Computed values

Q: What does r2SCAN give for BiLuO4 [#88]?
A: The enthalpy of formation is -2.18 eV atom⁻¹.

Q: What does BEEF-vdW give for a (100)-oriented Cu3Ni2Y2 surface [#12] (4.4 Å thin film)?
A: The average DOS within approximately ±0.2 eV of the Fermi level is 0.470 states/eV per atom.

Q: What does PET-OMat-S (machine-learned potential) give for CLa2Se [#166]?
A: The V/N is 24.8 Å³/atom.

Q: What does rev-vdW-DF2 give for neutral Vac_Rh (6-fold site) in B2Ba3Rh7 [#12] (36-site supercell)?
A: The average DOS within approximately ±0.4 eV of the Fermi level is 0.941 states/eV per atom.

Task: estimate the r²SCAN+SOC result for neutral Pt_Mg in InMgPt2 [#139] (relative to the pure elements, supercell of 32 atoms).
Answer: defect formation energy 1.02 eV

Q: What does PBEsol give for In3PtSn2Y3 [#189]?
A: The second-order elastic constant C33 is 133.8 GPa, the second-order elastic constant C44 is 49.57 GPa, the ν_VRH is 0.312, the polycrystalline longitudinal sound velocity is 3.774 km s⁻¹, the polycrystalline shear wave velocity is 1.973 km s⁻¹ and the θ_D from the mean sound velocity is 229.0 K.

Task: estimate the HSE06 result for the (11-20) surface of InAl3PAs3 [P3m1] (6.1 Å film).
Answer: specific surface energy 0.70 J m⁻²

Q: What does HSE06 give for the (110) facet of gallium orthoniobate (GaNbO4) [#109] (9.3 Å thin film)?
A: The IP is 9.00 eV.

Q: What does HISS give for the (100) surface of NbNiAs [Pnma] (12.5 Å film) (remark: doubtful: it includes the strain energy of another functional's geometry)?
A: The specific surface energy is 2.65 J m⁻².

Q: What does BEEF-vdW give for a (010)-oriented CaGaRhY surface [#38] (6.0 Å thin film)?
A: The calculated bandgap energy is 0.00 eV.

Task: estimate the r²SCAN+rVV10 result for neutral Te_Ti (9-fold site) in Te2Ti3 [#139] (45-site supercell).
Answer: average DOS within approximately ±0.4 eV of the Fermi level 0.711 states/eV per atom

Q: What does WC give for a (001)-oriented O4WZn2 surface [#15] (6.5 Å thin film) (remark: doubtful: the cells may differ in a second way, such as a distortion that only some of them made, so their differences needn't come from the stated change)?
A: The calculated min. direct gap is 1.754 eV.